Relaxed structures from a DFT study of these cases:
- N on O's site with added F near the interface of amorphous HfO2 on amorphous In2O3
- N on O's site near the interface of amorphous HfO2 on amorphous In2O3

They can include metastable forms and reference structures, such as a clean host or a free molecule. Learned potentials proposed many of the starting structures, and made any amorphous part.

A periodic cell (FHf40In52NO157, charge +6), relaxed in HSE06:
251
Lattice="11 0 0 0 11 0 0 0 26.2338" pbc="T T T"
O 10.893 9.502 0.011
Hf 5.367 5.517 0.125
O 9.534 7.214 0.308
Hf 7.77 8.201 0.273
O 5.794 9.502 0.338
O 10.903 4.521 0.369
O 1.007 0.887 0.57
O 3.751 6.512 0.606
In 9.777 0.228 0.65
O 7.704 0.958 0.715
In 1.651 5.693 0.787
O 2.699 3.691 0.975
O 2.7 9.787 1.113
In 0.709 2.887 1.346
In 4.185 8.401 1.313
In 5.789 0.406 1.436
O 3.872 1.349 1.626
O 8.696 9.514 1.65
In 7.927 2.946 1.799
O 5.633 4.714 1.935
O 6.758 7.451 1.912
In 10.691 8.44 1.94
O 9.818 1.985 1.978
O 1.42 7.304 2.197
In 2.157 0.229 2.471
In 4.255 3.206 2.618
O 6.255 2.151 2.727
O 0.919 4.755 2.793
O 0.28 10.216 3.13
O 1.352 2.012 3.241
O 8.243 4.487 3.221
O 4.211 7.79 3.331
In 7.426 9.037 3.287
In 6.605 5.928 3.35
O 5.805 10.366 3.357
O 9.737 7.417 3.544
In 10.127 5.398 3.575
In 2.471 6.611 3.804
In 10.365 1.445 3.915
O 3.489 4.681 4.056
In 1.614 3.69 4.515
O 2.755 10.642 4.509
In 6.255 1.113 4.584
O 4.273 2.184 4.577
O 6.908 7.521 4.702
O 8.419 1.472 4.807
O 10.408 3.515 4.783
In 4.312 9.2 4.872
O 8.476 9.707 4.922
In 0.891 9.656 5.078
O 6.334 5.038 5.255
In 8.27 3.634 5.374
O 2.363 8.116 5.374
O 1.273 5.672 5.483
In 8.972 7.774 5.543
O 10.98 0.556 5.68
O 9.17 5.671 5.676
In 4.709 3.863 5.769
In 3.225 1.025 6.064
O 6.565 2.652 6.123
O 5.186 10.917 6.108
O 1.881 2.704 6.334
In 9.065 10.982 6.371
In 6.053 6.622 6.572
O 10.567 8.87 6.55
In 10.791 4.892 6.765
O 4.746 8.238 6.789
In 2.483 6.77 7.002
O 4.151 5.43 7.135
O 7.48 8.071 7.346
In 0.42 1.735 7.478
O 4.227 2.47 7.494
O 9.72 3.193 7.466
O 2.009 0.005 7.568
O 7.558 0.122 7.819
In 5.953 9.652 7.774
In 6.116 1.671 7.876
O 1.506 4.981 8.133
O 10.219 0.202 8.29
F 7.187 5.555 8.331
In 0.528 9.428 8.431
In 3.106 3.819 8.53
O 9.895 5.926 8.453
O 1.517 7.603 8.633
In 8.581 7.38 8.874
O 4.865 0.177 9.002
In 8.648 4.083 9.126
O 1.616 2.275 9.298
O 7.065 2.765 9.3
In 2.806 0.518 9.462
In 0.601 5.896 9.735
O 4.157 8.573 9.737
O 9.777 8.903 9.749
In 8.734 10.817 9.728
O 6.87 9.67 9.843
O 4.22 4.23 10.253
O 1.486 10.128 10.279
O 10.271 4.222 10.356
O 5.277 6.872 10.449
N 4.235 7.554 10.371
O 8.222 6.873 10.929
In 0.424 2.698 10.974
In 5.817 3.182 10.958
O 3.24 7.144 11.036
In 5.416 10.939 11.042
O 9.688 1.142 11.154
O 3.704 1.129 11.317
In 6.832 8.244 11.297
O 1.621 4.595 11.442
O 7.598 4.143 11.5
O 0.575 7.055 11.48
In 1.772 8.79 11.743
O 6.604 1.406 11.774
In 9.768 8.105 11.818
In 3.518 5.11 12.013
O 8.421 9.713 12.189
In 8.361 2.364 12.341
O 5.557 9.333 12.442
O 0.98 1.667 12.71
In 10.368 0.071 12.958
O 4.607 3.556 12.967
In 0.37 5.426 12.977
In 3.068 2.084 13.073
O 10.015 3.835 13.114
O 0.13 9.214 13.081
In 8.277 5.192 13.151
O 9.613 6.762 13.444
O 2.979 9.072 13.36
In 7.117 9.748 13.83
O 3.754 6.089 13.872
O 9.267 1.466 14.001
O 1.636 3.86 14.134
O 7.273 3.229 14.158
O 6.728 5.75 14.34
O 3.697 0.875 14.582
Hf 0.116 2.586 14.624
Hf 4.138 8.021 14.645
Hf 5.503 4.091 14.82
O 0.765 6.297 14.837
In 2.155 10.41 14.796
O 6.062 8.185 14.925
O 0.463 0.516 15.011
O 8.701 8.979 14.966
O 6.967 0.247 15.2
Hf 10.426 7.858 15.296
Hf 2.436 5.35 15.527
Hf 8.005 2.088 15.701
O 1.203 8.775 15.688
O 9.669 3.49 15.766
O 3.658 3.746 15.805
O 3.823 9.647 16.033
O 5.933 2.507 16.214
O 9.134 6.372 16.188
Hf 7.111 6.809 16.203
O 3.345 7.081 16.238
Hf 4.942 0.561 16.261
O 0.997 2.401 16.528
O 5.756 5.286 16.546
O 9.271 0.747 16.637
Hf 8.232 10.007 16.724
O 9.978 8.952 17.078
Hf 0.191 0.796 17.447
Hf 9.327 4.673 17.368
O 1.858 4.954 17.37
O 7.146 8.382 17.393
Hf 2.331 8.493 17.403
O 7.994 3.147 17.55
O 6.326 10.832 17.544
O 3.635 1.063 17.615
Hf 2.623 3.027 17.681
O 1.436 10.284 17.948
Hf 6.256 4.011 18.021
O 0.818 7.36 18.114
O 7.602 5.628 18.19
O 4.444 3.375 18.517
O 10.656 4.404 18.749
O 1.527 1.623 18.923
O 8.527 10.09 18.851
O 10.111 1.475 19.036
Hf 10.245 8.534 19.074
Hf 6.506 9.623 19.148
O 3.228 8.967 19.191
Hf 1.295 5.736 19.375
Hf 2.937 0.067 19.46
O 5.826 7.815 19.534
O 2.17 3.808 19.616
O 3.21 6.207 19.608
O 9.01 7.232 19.832
O 4.957 10.679 19.933
Hf 0.247 2.88 20.148
O 6.138 4.46 20.062
Hf 7.137 6.385 20.274
Hf 8.948 0.516 20.443
O 10.583 9.954 20.403
Hf 4.129 3.602 20.512
O 7.228 1.745 20.59
O 0.473 7.464 20.597
Hf 4.041 7.586 20.632
O 3.675 1.642 20.79
O 7.198 10.199 21.04
O 0.338 4.89 21.133
O 2.007 10.652 21.247
O 9.609 2.409 21.314
O 8.472 5.096 21.254
Hf 5.662 0.728 21.563
O 5.483 6.584 21.642
Hf 7.485 3.445 21.811
O 3.231 4.662 21.92
Hf 9.892 6.51 21.877
Hf 0.899 9.058 21.87
O 1.111 2.41 21.968
O 7.825 7.537 21.999
O 5.405 2.821 22.113
O 2.764 7.953 22.145
O 9.285 0.093 22.387
O 10.024 8.487 22.675
O 4.28 10.882 22.747
Hf 2.525 1.048 22.824
Hf 8.044 9.514 22.903
Hf 1.344 4.414 22.984
O 6.523 4.729 23.209
O 0.56 6.391 23.211
Hf 10.254 1.714 23.276
O 6.78 0.275 23.488
O 8.255 2.712 23.463
Hf 6.618 6.732 23.491
Hf 4.463 4.366 23.552
O 6.186 8.773 23.681
O 0.845 0.496 23.778
O 3.016 2.8 23.783
O 10.78 3.596 23.944
O 9.082 6.263 23.904
O 1.176 8.941 23.923
O 4.696 6.332 24.223
Hf 2.644 7.26 24.156
O 2.565 5.2 24.38
Hf 5.037 10.267 24.564
Hf 10.462 7.842 24.751
O 8.597 9.01 24.807
O 3.156 0.446 24.861
O 9.373 1.08 25.018
Hf 7.433 1.715 25.029
O 3.525 8.896 25.025
In 9.419 4.656 25.196
O 4.97 3.811 25.45
O 5.504 1.084 25.572
O 6.879 6.588 25.584
O 1.227 7.193 25.642
Hf 1.739 10.178 25.553
In 3.56 2.238 25.873
O 7.857 3.572 26.044

A periodic cell (FHf40In52NO157, charge +5, net moment 1 μB), relaxed in HSE06:
251
Lattice="11 0 0 0 11 0 0 0 26.2338" pbc="T T T"
O 10.892 9.501 0.015
Hf 5.365 5.519 0.134
O 9.531 7.21 0.308
Hf 7.766 8.193 0.271
O 5.791 9.495 0.336
O 10.895 4.52 0.375
In 9.776 0.228 0.646
O 1.007 0.89 0.57
O 3.746 6.514 0.609
O 7.705 0.953 0.709
In 1.642 5.698 0.801
O 2.691 3.694 0.978
O 2.698 9.791 1.113
In 4.179 8.402 1.321
In 5.787 0.407 1.429
In 0.705 2.89 1.354
O 3.869 1.352 1.62
O 8.691 9.51 1.646
In 7.926 2.948 1.803
O 5.625 4.716 1.947
O 6.754 7.434 1.91
In 10.683 8.447 1.948
O 9.816 1.981 1.976
O 1.419 7.322 2.201
In 2.155 0.236 2.471
In 4.244 3.205 2.621
O 6.254 2.145 2.719
O 0.918 4.777 2.8
O 0.273 10.231 3.139
O 1.354 2.023 3.246
O 8.234 4.485 3.227
O 4.201 7.793 3.336
In 7.418 9.028 3.281
O 5.801 10.361 3.335
In 6.603 5.919 3.373
O 9.72 7.428 3.545
In 10.112 5.403 3.583
In 2.458 6.62 3.816
In 10.361 1.441 3.917
O 3.487 4.684 4.061
In 1.6 3.707 4.531
O 2.759 10.649 4.499
In 6.269 1.095 4.573
O 4.27 2.181 4.566
O 6.886 7.526 4.703
O 8.431 1.461 4.821
O 10.408 3.517 4.759
In 4.316 9.198 4.883
O 8.441 9.725 4.919
In 0.899 9.683 5.093
O 6.355 5.046 5.3
In 8.307 3.608 5.419
O 2.36 8.136 5.379
O 1.281 5.692 5.491
In 8.951 7.794 5.554
O 10.982 0.58 5.693
O 9.174 5.69 5.668
In 4.722 3.856 5.764
In 3.225 1.031 6.056
O 6.559 2.633 6.084
O 5.199 10.889 6.093
O 1.882 2.736 6.358
In 9.075 10.95 6.403
O 10.523 8.941 6.542
In 6.063 6.625 6.613
In 10.787 4.98 6.799
O 4.734 8.218 6.805
In 2.523 6.798 7.02
O 4.138 5.404 7.135
O 7.51 8.107 7.327
O 9.695 3.267 7.435
O 2.015 0.021 7.543
In 0.398 1.767 7.484
O 4.226 2.431 7.473
In 5.966 9.635 7.791
O 7.564 0.134 7.865
In 6.127 1.661 7.854
O 1.476 5.012 8.152
O 10.205 0.243 8.316
In 0.519 9.476 8.43
In 3.055 3.789 8.471
F 7.088 5.773 8.497
O 9.826 6.018 8.465
O 1.448 7.631 8.559
O 4.902 0.13 8.996
In 8.553 7.511 8.96
O 6.981 2.999 9.107
In 8.638 4.19 9.12
O 1.599 2.263 9.287
In 2.834 0.517 9.44
In 0.59 5.967 9.748
O 9.813 8.964 9.783
In 8.741 10.869 9.832
O 4.522 8.296 9.948
O 6.963 9.559 9.855
O 1.557 10.095 10.226
O 4.074 4.031 10.254
O 10.269 4.305 10.328
N 4.181 7.133 10.33
In 5.828 3.234 10.838
O 2.994 6.967 10.86
In 0.43 2.783 10.963
O 5.114 6.466 11.044
In 5.471 10.92 11.027
O 9.738 1.316 11.115
O 8.198 6.992 11.094
In 6.487 8.058 11.192
O 3.714 1.005 11.321
O 7.58 4.197 11.429
O 6.74 1.439 11.468
O 1.586 4.606 11.496
O 0.493 7.095 11.492
In 1.879 8.725 11.659
In 9.777 8.266 11.88
In 3.515 5.098 12.013
O 8.641 10.013 12.209
In 8.361 2.453 12.361
O 5.682 9.419 12.477
O 1.004 1.75 12.717
In 10.415 0.166 12.896
O 4.592 3.515 12.943
In 8.289 5.407 12.94
In 3.098 2.029 13.02
In 0.369 5.483 13.009
O 0.326 9.368 13.008
O 9.947 3.949 13.107
O 3.061 8.949 13.33
O 9.646 6.897 13.498
In 7.248 9.757 13.768
O 9.306 1.524 13.999
O 3.843 6.003 13.954
O 7.157 3.07 14.096
O 1.58 3.927 14.188
O 6.843 5.655 14.349
O 3.679 0.812 14.54
Hf 0.113 2.623 14.644
Hf 4.196 7.981 14.673
In 2.117 10.333 14.658
Hf 5.502 4.069 14.774
O 0.803 6.34 14.865
O 6.132 8.127 14.885
O 0.519 0.561 15.048
O 8.755 9 14.968
O 6.982 0.215 15.192
Hf 10.431 7.833 15.366
Hf 2.46 5.34 15.537
Hf 7.994 2.079 15.68
O 1.19 8.805 15.709
O 9.627 3.502 15.76
O 3.646 3.703 15.817
O 3.83 9.623 16.011
Hf 4.92 0.533 16.225
O 5.922 2.497 16.224
O 9.162 6.37 16.244
Hf 7.129 6.778 16.192
O 3.354 7.081 16.268
O 5.75 5.277 16.518
O 9.266 0.738 16.628
O 0.946 2.45 16.566
Hf 8.212 10.008 16.717
O 9.972 8.974 17.106
Hf 0.196 0.778 17.411
Hf 9.315 4.646 17.383
O 1.883 4.955 17.394
O 7.152 8.359 17.385
Hf 2.341 8.508 17.389
O 6.298 10.802 17.526
O 3.62 1.036 17.591
O 7.978 3.124 17.557
Hf 2.622 3.015 17.669
Hf 6.233 3.99 17.99
O 1.422 10.269 17.993
O 0.823 7.359 18.107
O 7.586 5.606 18.189
O 4.439 3.342 18.527
O 10.657 4.39 18.755
O 1.533 1.611 18.917
O 8.501 10.094 18.855
O 10.119 1.451 19.027
Hf 10.251 8.528 19.078
Hf 6.494 9.613 19.138
O 3.241 8.956 19.191
Hf 1.302 5.725 19.363
Hf 2.929 0.06 19.453
O 5.826 7.803 19.536
O 2.168 3.795 19.623
O 3.217 6.183 19.631
O 9.017 7.213 19.83
O 4.955 10.684 19.926
Hf 0.251 2.862 20.133
O 6.132 4.446 20.055
Hf 7.134 6.367 20.258
Hf 8.946 0.508 20.433
O 10.566 9.942 20.417
Hf 4.125 3.596 20.512
O 7.225 1.734 20.594
O 0.479 7.461 20.597
Hf 4.041 7.577 20.633
O 3.667 1.634 20.801
O 7.183 10.188 21.044
O 0.337 4.887 21.133
O 2.002 10.642 21.247
O 9.61 2.4 21.305
O 8.465 5.088 21.256
Hf 5.657 0.719 21.558
O 5.484 6.569 21.641
Hf 7.477 3.437 21.805
O 3.227 4.652 21.928
Hf 9.891 6.503 21.868
Hf 0.896 9.051 21.872
O 1.105 2.402 21.97
O 7.823 7.53 21.994
O 5.402 2.813 22.116
O 2.765 7.947 22.151
O 9.275 0.09 22.386
O 10.021 8.479 22.678
O 4.278 10.871 22.747
Hf 2.526 1.042 22.819
Hf 8.04 9.506 22.896
Hf 1.34 4.41 22.977
O 6.52 4.718 23.216
O 0.556 6.387 23.212
Hf 10.253 1.708 23.265
O 6.778 0.265 23.494
O 8.254 2.705 23.457
Hf 6.617 6.723 23.483
Hf 4.459 4.36 23.556
O 6.182 8.764 23.681
O 0.844 0.487 23.774
O 3.016 2.792 23.788
O 10.779 3.589 23.945
O 9.079 6.255 23.902
O 1.172 8.933 23.927
O 4.692 6.328 24.223
Hf 2.641 7.252 24.158
O 2.56 5.194 24.379
Hf 5.036 10.261 24.564
Hf 10.457 7.834 24.749
O 8.594 9.002 24.805
O 3.156 0.44 24.86
O 9.375 1.078 25.013
Hf 7.434 1.708 25.024
O 3.52 8.892 25.026
In 9.417 4.647 25.193
O 4.962 3.813 25.461
O 5.502 1.082 25.57
O 6.876 6.582 25.581
O 1.222 7.186 25.644
Hf 1.738 10.175 25.55
In 3.551 2.237 25.873
O 7.855 3.566 26.044

A periodic cell (FHf40In52NO157, charge +1, net moment 1 μB), relaxed in HSE06:
251
Lattice="11 0 0 0 11 0 0 0 26.2338" pbc="T T T"
O 10.873 9.508 0.019
Hf 7.726 8.153 0.229
O 10.962 4.507 0.34
Hf 5.585 5.512 0.325
O 9.52 7.196 0.308
O 5.804 9.512 0.281
In 1.775 5.62 0.497
O 3.869 6.449 0.492
O 1.007 0.847 0.605
In 9.792 0.238 0.658
O 7.691 0.899 0.742
O 2.651 3.653 1.013
O 2.725 9.675 1.154
In 4.268 8.311 1.291
In 5.689 0.387 1.397
In 0.661 2.886 1.458
O 3.729 1.282 1.607
O 6.475 7.193 1.586
O 8.669 9.403 1.654
In 10.753 8.308 1.883
O 9.827 1.938 1.997
In 7.887 2.904 2.02
O 5.518 4.695 2.138
O 1.466 7.096 2.053
In 2.071 0.168 2.479
O 6.045 2.082 2.611
In 4.151 3.126 2.648
O 0.806 4.592 2.879
O 0.284 10.048 3.087
O 8.139 4.761 3.16
O 4.308 7.555 3.327
In 7.558 9.357 3.35
O 5.662 10.264 3.269
O 1.21 1.881 3.371
In 6.255 6.189 3.457
In 10.098 5.383 3.644
In 2.392 6.467 3.737
O 10.027 7.46 3.722
In 10.129 1.488 4.087
O 8.136 2.119 4.086
O 3.354 4.589 4.097
O 7.215 7.72 4.46
O 2.711 10.568 4.547
In 6.293 1.058 4.573
O 4.212 2.139 4.599
In 1.497 3.571 4.617
In 4.314 9.124 4.801
O 8.032 10.599 4.895
O 10.306 3.46 4.979
In 0.857 9.591 5.048
In 7.946 3.893 5.203
O 2.333 7.998 5.249
O 6.17 5.269 5.402
O 1.066 5.587 5.455
In 8.971 7.597 5.598
O 9.095 5.573 5.729
O 10.668 0.432 5.782
In 4.637 3.847 5.755
In 3.19 0.959 6.128
O 6.525 2.663 6.122
O 5.139 10.943 6.096
O 1.737 2.554 6.428
O 4.938 8.184 6.54
O 10.566 8.8 6.481
In 8.987 10.405 6.725
In 10.634 4.66 6.846
In 2.266 6.639 6.878
O 3.891 5.347 7.072
In 5.693 6.387 7.3
O 8.012 8.441 7.288
O 4.128 2.539 7.455
In 0.306 1.498 7.617
O 1.87 10.883 7.614
In 5.96 1.609 7.811
In 5.916 9.578 7.803
O 7.453 0.156 7.943
O 9.828 3.003 7.853
O 1.303 5.004 8.14
O 9.678 5.783 8.481
O 1.666 7.663 8.532
In 2.798 3.675 8.556
O 6.982 5.244 8.64
In 0.453 9.312 8.568
O 10.08 10.916 8.552
O 4.719 0.096 8.848
O 6.047 7.781 8.946
In 8.194 7.175 9.007
O 1.52 2.103 9.381
In 9.039 4.018 9.524
In 2.73 0.222 9.582
In 0.495 6.29 9.635
O 6.448 2.345 9.689
O 10.148 8.046 9.824
O 3.985 4.785 9.858
In 8.553 0.283 9.986
In 5.924 4.277 10.218
O 1.281 9.985 10.43
O 6.83 10.135 10.353
O 9.384 2.123 10.636
F 3.809 9.059 10.597
O 10.73 4.716 10.742
In 5.565 0.743 10.82
In 5.825 8.348 10.956
O 7.792 7.363 11.134
In 0.443 2.743 11.165
O 3.622 0.918 11.335
O 7.785 4.421 11.29
O 1.592 6.616 11.599
O 2.258 3.671 11.801
In 3.413 5.4 11.807
In 9.604 8.348 11.789
In 2.034 8.68 11.827
O 9.094 10.357 11.917
O 4.894 6.844 12.04
O 6.953 1.173 12.282
In 8.327 2.71 12.52
N 5.342 4.07 12.514
In 7.687 5.951 12.71
O 0.869 1.414 12.809
In 2.947 2.057 12.936
In 0.239 5.383 12.935
O 5.969 9.016 12.944
O 10.219 3.586 12.999
O 4.878 2.978 13.134
O 0.216 8.933 13.138
O 9.566 6.761 13.183
In 7.341 10.443 13.349
O 3.183 8.889 13.505
In 10.461 10.875 13.463
O 3.859 5.664 14.024
O 9.236 1.496 14.075
Hf 4.772 7.682 14.07
O 7.345 3.565 14.283
O 1.45 3.978 14.294
O 6.494 6.166 14.322
O 3.673 0.94 14.549
O 8.887 9.427 14.621
Hf 0.118 2.57 14.665
Hf 5.399 4.276 14.748
O 0.695 6.396 14.765
In 2.36 10.324 14.8
O 6.945 0.385 15.197
O 0.577 0.461 15.203
Hf 10.466 7.98 15.154
Hf 2.397 5.47 15.508
O 5.992 8.358 15.49
Hf 7.977 2.221 15.708
O 1.179 8.849 15.701
O 9.711 3.578 15.754
O 3.591 3.791 15.886
O 9.066 6.505 16.086
O 3.364 7.199 16.053
Hf 4.917 0.631 16.25
O 5.938 2.602 16.291
Hf 7.042 6.926 16.351
O 3.696 9.953 16.4
Hf 8.161 10.099 16.549
O 0.966 2.441 16.608
O 5.766 5.328 16.552
O 9.23 0.814 16.658
O 9.93 9.042 16.941
Hf 9.354 4.799 17.282
Hf 2.447 8.529 17.27
O 1.847 5.065 17.401
Hf 0.172 0.806 17.464
O 6.326 10.841 17.504
O 8.056 3.263 17.553
O 7.438 8.445 17.581
O 3.681 1.241 17.691
Hf 2.621 3.119 17.651
Hf 6.253 4.038 17.98
O 0.804 7.437 18.086
O 1.331 10.276 18.073
O 7.602 5.696 18.205
O 4.42 3.552 18.549
O 10.626 4.503 18.738
O 8.577 10.258 18.825
O 1.511 1.663 18.961
Hf 10.263 8.643 18.957
O 10.094 1.574 19.061
Hf 6.594 9.687 19.109
O 3.224 8.998 19.166
Hf 1.277 5.827 19.323
Hf 2.927 0.122 19.377
O 5.847 7.882 19.469
O 2.14 3.879 19.641
O 3.214 6.226 19.638
O 9.069 7.31 19.831
O 4.969 10.72 19.906
Hf 0.239 2.961 20.121
O 6.187 4.485 20.073
Hf 7.173 6.436 20.205
Hf 8.966 0.579 20.441
O 10.557 10.007 20.403
Hf 4.113 3.713 20.519
Hf 4.045 7.68 20.542
O 7.23 1.81 20.619
O 0.491 7.545 20.571
O 3.709 1.724 20.756
O 7.208 10.266 21.047
O 0.303 4.966 21.143
O 2.015 10.741 21.232
O 8.464 5.174 21.275
O 9.604 2.491 21.351
Hf 5.623 0.807 21.495
O 5.503 6.625 21.517
Hf 7.469 3.518 21.825
Hf 9.919 6.584 21.829
Hf 0.898 9.136 21.814
O 1.118 2.498 21.969
O 3.212 4.721 21.997
O 7.83 7.598 22.002
O 5.39 2.889 22.132
O 2.802 8.086 22.08
O 9.283 0.157 22.412
O 10.031 8.546 22.671
Hf 2.495 1.103 22.811
O 4.292 10.991 22.751
Hf 8.04 9.576 22.896
Hf 1.329 4.479 22.974
O 0.701 6.511 23.132
O 6.483 4.794 23.219
Hf 10.238 1.792 23.288
Hf 6.476 6.821 23.369
O 8.219 2.802 23.529
O 6.808 0.315 23.575
Hf 4.458 4.4 23.622
O 6.143 8.851 23.616
O 0.825 0.591 23.77
O 3.023 2.828 23.826
O 10.77 3.67 23.946
O 9.284 6.275 23.906
O 1.174 9.039 23.881
O 4.561 6.437 23.973
Hf 2.628 7.315 24.041
O 2.485 5.229 24.497
Hf 5.03 10.33 24.542
Hf 10.469 7.881 24.706
O 8.569 9.007 24.803
O 3.127 0.446 24.878
O 3.524 8.923 24.976
O 9.382 1.164 25.057
Hf 7.433 1.76 25.097
In 9.395 4.683 25.257
O 6.899 6.584 25.401
O 4.959 3.902 25.533
O 5.466 1.156 25.59
O 1.246 7.316 25.608
Hf 1.771 10.129 25.587
In 3.529 2.259 25.881
O 7.825 3.625 26.204

A periodic cell (FHf40In52NO157, charge +1, net moment 1 μB), relaxed in HSE06:
251
Lattice="11 0 0 0 11 0 0 0 26.2338" pbc="T T T"
O 10.878 9.516 0.021
Hf 7.72 8.162 0.215
Hf 5.562 5.528 0.296
O 9.515 7.205 0.306
O 5.803 9.521 0.286
O 10.96 4.543 0.369
In 1.777 5.656 0.506
O 3.857 6.472 0.5
O 1.022 0.853 0.602
In 9.809 0.248 0.655
O 7.701 0.906 0.76
O 2.666 3.676 0.996
O 2.74 9.688 1.151
In 4.277 8.318 1.339
In 5.685 0.396 1.397
In 0.699 2.906 1.434
O 3.735 1.302 1.608
O 6.446 7.211 1.584
O 8.651 9.394 1.661
In 10.728 8.321 1.882
O 9.861 1.971 1.963
In 7.898 2.879 2.014
O 5.531 4.675 2.093
O 1.462 7.147 2.05
In 2.076 0.169 2.474
O 6.059 2.072 2.64
In 4.166 3.123 2.657
O 0.875 4.651 2.888
O 8.157 4.719 3.141
O 0.225 10.107 3.08
O 1.264 1.918 3.34
In 7.483 9.321 3.316
O 5.601 10.248 3.251
In 6.269 6.122 3.427
O 4.272 7.539 3.361
In 10.105 5.365 3.599
In 2.351 6.451 3.74
O 10.029 7.45 3.722
In 10.203 1.501 4.027
O 8.183 2.052 4.086
O 3.418 4.58 4.099
O 7.163 7.68 4.419
O 2.644 10.581 4.549
In 6.274 1.024 4.579
O 4.241 2.118 4.625
In 1.554 3.584 4.619
In 4.231 9.115 4.819
O 10.374 3.449 4.933
O 7.898 10.524 4.917
In 0.77 9.575 5.036
In 8.018 3.816 5.212
O 2.237 8.033 5.228
O 6.255 5.197 5.376
O 1.204 5.58 5.494
In 8.904 7.537 5.574
O 9.165 5.521 5.664
O 10.655 0.451 5.757
In 4.697 3.827 5.78
In 3.169 0.945 6.133
O 5.068 10.861 6.111
O 6.582 2.576 6.153
O 1.752 2.558 6.438
O 10.351 8.857 6.473
O 4.683 8.106 6.611
In 8.953 10.504 6.665
In 10.719 4.695 6.824
In 2.465 6.701 6.892
O 4.04 5.341 7.106
In 5.883 6.443 7.211
O 7.658 7.894 7.203
O 4.153 2.502 7.455
In 0.298 1.514 7.608
O 1.823 10.898 7.644
In 5.955 1.515 7.824
O 9.832 3.024 7.777
In 5.71 9.495 7.875
O 7.373 10.942 7.937
O 1.385 5.037 8.131
O 9.716 5.785 8.434
In 2.825 3.663 8.522
O 1.611 7.707 8.456
O 10.018 10.947 8.532
In 0.408 9.348 8.574
O 7.053 5.167 8.689
O 4.666 0.095 8.887
In 8.155 7.084 9.072
O 5.937 7.758 9.059
O 1.499 2.128 9.374
In 9.023 4.011 9.456
In 2.689 0.265 9.636
In 0.491 6.3 9.575
O 6.499 2.25 9.689
O 10.068 8.065 9.779
O 4.01 4.669 9.891
In 8.49 0.258 9.996
In 5.957 4.194 10.212
O 1.256 9.982 10.439
O 6.78 10.158 10.45
O 9.37 2.088 10.592
O 10.709 4.69 10.673
F 3.844 9.263 10.698
In 5.5 0.753 10.905
In 0.408 2.697 11.134
In 5.834 8.354 11.058
O 7.765 7.289 11.203
O 3.565 1.147 11.329
O 7.812 4.372 11.285
O 1.598 6.656 11.473
In 3.436 5.442 11.753
In 9.573 8.312 11.759
In 2.072 8.676 11.817
O 2.096 3.858 11.878
O 9.064 10.323 11.948
O 4.71 6.987 12.098
O 6.918 1.184 12.341
In 8.357 2.671 12.483
N 5.353 4.129 12.503
O 0.86 1.384 12.772
In 0.372 5.267 12.771
In 7.786 5.814 12.796
In 2.866 2.21 13.038
O 10.26 3.552 12.989
O 4.852 3.059 13.137
O 9.65 6.709 13.148
O 0.199 8.889 13.086
O 5.97 9.024 13.059
In 7.356 10.449 13.402
In 10.466 10.85 13.445
O 3.147 8.91 13.536
O 9.221 1.48 14.051
O 3.902 5.655 14.051
O 7.402 3.687 14.217
Hf 4.729 7.703 14.175
O 6.534 6.249 14.325
O 1.575 3.769 14.364
O 3.654 0.971 14.545
O 0.812 6.298 14.562
Hf 0.102 2.521 14.716
O 8.942 9.38 14.733
Hf 5.433 4.332 14.75
In 2.33 10.342 14.804
Hf 10.546 7.839 14.938
O 0.556 0.427 15.171
O 6.961 0.431 15.217
Hf 2.434 5.414 15.504
O 5.948 8.346 15.649
Hf 7.972 2.294 15.668
O 9.73 3.645 15.722
O 1.119 8.771 15.675
O 3.641 3.802 15.932
O 3.345 7.192 16.023
O 9.207 6.574 16.089
Hf 4.907 0.628 16.216
O 5.959 2.652 16.241
O 3.712 9.926 16.322
Hf 7.12 6.984 16.364
O 5.804 5.389 16.543
O 9.204 0.991 16.642
Hf 8.225 10.215 16.609
O 0.928 2.358 16.65
O 10.149 9.687 17.216
Hf 9.385 4.817 17.285
Hf 2.445 8.537 17.263
O 1.795 5.049 17.375
Hf 0.119 0.674 17.507
O 8.052 3.317 17.525
O 6.268 10.75 17.46
Hf 2.594 3.079 17.65
O 7.752 8.463 17.6
O 3.71 1.245 17.677
Hf 6.244 4.076 17.958
O 1.56 10.326 17.987
O 0.764 7.461 18.086
O 7.637 5.731 18.186
O 4.418 3.55 18.539
O 10.617 4.493 18.759
O 8.415 10.436 18.883
O 1.514 1.629 18.999
Hf 10.213 8.63 18.952
O 10.099 1.552 19.093
O 3.277 8.97 19.142
Hf 6.557 9.7 19.118
Hf 1.262 5.821 19.321
Hf 2.947 0.123 19.369
O 5.872 7.846 19.386
O 2.131 3.869 19.622
O 3.206 6.206 19.614
O 9.059 7.286 19.876
O 4.973 10.747 19.908
Hf 0.245 2.941 20.124
O 6.191 4.501 20.054
Hf 7.181 6.434 20.202
O 10.561 9.983 20.343
Hf 8.923 0.627 20.463
Hf 4.111 3.712 20.505
Hf 4.049 7.655 20.514
O 7.213 1.829 20.638
O 0.492 7.522 20.569
O 3.707 1.735 20.777
O 0.314 4.961 21.147
O 7.149 10.261 21.097
O 2.015 10.727 21.229
O 8.464 5.175 21.29
O 9.593 2.517 21.365
Hf 5.617 0.813 21.521
O 5.515 6.652 21.508
Hf 7.471 3.53 21.842
Hf 9.921 6.578 21.831
Hf 0.902 9.121 21.791
O 1.107 2.489 21.979
O 3.211 4.729 21.983
O 7.828 7.609 22.017
O 5.389 2.909 22.138
O 2.806 8.07 22.052
O 9.297 0.151 22.411
O 10.035 8.548 22.66
Hf 2.491 1.097 22.81
O 4.286 10.983 22.759
Hf 8.038 9.581 22.896
Hf 1.332 4.477 22.977
O 0.704 6.512 23.134
O 6.485 4.806 23.219
Hf 10.241 1.797 23.293
Hf 6.48 6.83 23.371
O 8.22 2.805 23.539
O 6.803 0.328 23.584
Hf 4.457 4.402 23.606
O 6.154 8.853 23.654
O 0.828 0.599 23.789
O 3.02 2.832 23.816
O 9.29 6.28 23.913
O 1.178 9.045 23.861
O 10.779 3.671 23.967
O 4.567 6.44 23.978
Hf 2.63 7.32 24.026
O 2.49 5.237 24.491
Hf 5.032 10.334 24.554
Hf 10.471 7.889 24.698
O 8.582 9.019 24.807
O 3.133 0.455 24.885
O 3.521 8.932 24.958
O 9.382 1.159 25.056
Hf 7.439 1.765 25.104
In 9.401 4.694 25.269
O 6.909 6.58 25.403
O 4.962 3.907 25.515
O 5.472 1.166 25.602
O 1.251 7.335 25.597
Hf 1.778 10.129 25.576
In 3.535 2.271 25.875
O 7.841 3.616 26.2
